According to HSE06-D3//r2SCAN+rVV10, GaMe3 adsorbed on bare Si(100), with buckled dimers (p(2×2)) (coverage 0.85 per nm², reacted: split into GaC2H6 (on Si) and CH3 (on Si), 1 Ga-C bond opened) (remark: the same calculation in r2SCAN+rVV10 missed its lab check; other products may be lower) has a reactive adsorption energy E_ads vs. gas-phase adsorbate (more negative = stronger binding) of -3.03 eV.
According to RPBE-D3//r2SCAN+rVV10, CF2 adsorbed on amorphous Al2O3 with 7.2 F per nm² (coverage 0.90 per nm², reacted: split into CF (on Al and O) and F (on Al), 1 C-F bond opened) (remark: not checked against measurements; one small patch, and a learned potential made the glass; the surface is metastable, as it has a lower form; other products may be lower) has a reactive adsorption energy E_ads vs. gas-phase adsorbate (more negative = stronger binding) of -2.97 eV.
According to HSE06-D3//r2SCAN+rVV10, adsorbed SiH4 on a bare β-Si3N4 (10-10) surface (coverage 0.76 per nm², reacted: split into SiH3 (on N) and H (on Si), 1 Si-H bond opened) (remark: not checked against measurements; other products may be lower) has a reactive adsorption energy E_ads vs. gas-phase adsorbate (more negative = stronger binding) of -3.82 eV.
According to ωB97M-V//r2SCAN+rVV10, AlMe2Cl adsorbed on bare wurtzite ZnO(10-10) (coverage 0.75 per nm², reacted: split into AlCH3Cl (on O and Zn) and CH3 (on Zn), 1 Al-C bond opened) (remark: not checked against measurements; counts from the monomer, though the vapour can be largely dimers; other products may be lower) has a reactive adsorption energy E_ads vs. gas-phase adsorbate (more negative = stronger binding) of -3.30 eV.
According to rev-vdW-DF2//r2SCAN+rVV10, SF4 on (2×1) Si0.5Ge0.5(100) with the dimer dangling bonds saturated by hydrogen, one H per dimer atom (coverage 0.82 per nm², reacted: split into SF3 (on Ge) and F (on Si), 1 S-F bond opened) (remark: not checked against measurements; one random arrangement of the alloy; other products may be lower) has a reactive adsorption energy E_ads vs. gas-phase adsorbate (more negative = stronger binding) of -1.80 eV.
According to vdW-DF2, NbCl5 on θ = 0.25 ML O (fcc hollows, 2×2) on Ir(111) (coverage 0.98 per nm², reacted: split into NbCl4 (on Ir and O) and Cl (on Ir), 1 Nb-Cl bond opened) (remark: not checked against measurements; other products may be lower) has a reactive adsorption energy E_ads vs. gas-phase adsorbate (more negative = stronger binding) of -1.77 eV.
At the HSE06-D3//r2SCAN+rVV10 level, GaMe3 adsorbed on dried amorphous SiO2, with strained, exposed Si and 1.4 free OH per nm² (coverage 0.69 per nm², reacted: split into GaC2H6 (on O) and CH3 (on Si), 1 Ga-C bond opened) (remark: the same calculation in r2SCAN+rVV10 missed its lab check; one small patch, and a learned potential made the glass; the surface is metastable, as it has a lower form; other products may be lower) shows a reactive adsorption energy E_ads vs. gas-phase adsorbate (more negative = stronger binding) of -3.29 eV.
According to rev-vdW-DF2//r2SCAN+rVV10, GaMe3 adsorbed on hydroxylated bixbyite In2O3(111), with 3.4 bridging OH per nm² (coverage 0.56 per nm², reacted: split into GaC2H6 (on O) and CH3 (on O), 1 Ga-C bond opened) (remark: not checked against measurements; electrons probably enter the slab's conduction band, so it's sensitive to the cell and method; other products may be lower) has a reactive adsorption energy E_ads vs. gas-phase adsorbate (more negative = stronger binding) of -1.94 eV.
At the RPBE level, HF adsorbed on bare Ti-terminated TiN(111) (coverage 1.08 per nm², reacted: split into F (on Ti) and H (on Ti), 1 F-H bond opened) (remark: the same calculation in r2SCAN+rVV10 missed its lab check; the slab's magnetism is unchecked; other products may be lower) shows a reactive adsorption energy E_ads vs. gas-phase adsorbate (more negative = stronger binding) of -3.41 eV.
According to HSE06-D3//r2SCAN+rVV10, adsorbed H2S on fluorinated bixbyite-phase Y2O3(111) with an F density of 9.3 nm⁻² (coverage 0.52 per nm², reacted: split into SH (on Y) and H (on O), 1 S-H bond opened) (remark: not checked against measurements; one of several forms of this termination; other products may be lower) has a reactive adsorption energy E_ads vs. gas-phase adsorbate (more negative = stronger binding) of -0.99 eV.
At the vdW-DF2 level, H2O2 adsorbed on the clean NiSi(010) surface, indexed in the Pnma setting with b shortest (coverage 0.89 per nm², reacted: split into 2 × OH (on Si), 1 O-O bond opened) (remark: not checked against measurements; the thin slab distorts; the surface is metastable, as it has a lower form; other products may be lower) shows a reactive adsorption energy E_ads vs. gas-phase adsorbate (more negative = stronger binding) of -5.89 eV.
At the r2SCAN+rVV10 level, F2 adsorbed on chlorinated monoclinic HfO2(-111), with 2.3 terminal Cl and 6.9 bridging Cl per nm² (coverage 0.76 per nm², reacted: split into 2 × F (on Hf), 1 F-F bond opened) (remark: not checked against measurements; other products may be lower) shows a reactive adsorption energy E_ads vs. gas-phase adsorbate (more negative = stronger binding) of -4.94 eV.
At the r2SCAN+rVV10 level, MoCl5 on unpassivated, bare W(110) (coverage 0.88 per nm², reacted: split into MoCl2 (on W) and 3 × Cl (on W), 3 Mo-Cl bonds opened) (remark: this method missed its lab check; other products may be lower) shows a reactive adsorption energy E_ads vs. gas-phase adsorbate (more negative = stronger binding) of -9.06 eV.
At the vdW-DF2 level, H2O2 adsorbed on the Mo(110)(2×1)-O surface with O in threefold hollows at 1/2 ML (coverage 0.89 per nm², reacted: split into 2 × OH (on Mo), 1 O-O bond opened) (remark: not checked against measurements; other products may be lower) shows a reactive adsorption energy E_ads vs. gas-phase adsorbate (more negative = stronger binding) of -5.52 eV.
According to vdW-DF2, SbI3 adsorbed on bare Cu(111) (coverage 1.14 per nm², reacted: split into Sb (on Cu) and 3 × I (on Cu), 3 I-Sb bonds opened) (remark: the same calculation in r2SCAN+rVV10 missed its lab check) has a reactive adsorption energy E_ads vs. gas-phase adsorbate (more negative = stronger binding) of -2.79 eV.
At the r2SCAN+rVV10 level, CH2 adsorbed on the clean, buckled-dimer Ge(100)-p(2×2) surface (coverage 0.78 per nm², reacted: its C on 2 Ge, inserted into a surface bond, and in the surface 1 Ge-Ge bond opened) (remark: this method missed its lab check; other products may be lower) shows a reactive adsorption energy E_ads vs. gas-phase adsorbate (more negative = stronger binding) of -4.05 eV.